Computed values

PBEsol run on GaLuO3 [Imma, #74] finished: mean electron effective mass = 0.37 m_e
WC run on Ca2Sr2SiGe [Imma, #74], (001) in-plane biaxial strain of -3% (remark: doubtful: the gap is so narrow that the bands may be crossed or inverted) finished: calculated band gap = 0.1 eV